First-principles data

At the DFT-r2SCAN level, Na2O2 in P-62m (remark: signs depend on the cell's orientation) shows a Pockels coefficient (r11) of 0.55 pm/V.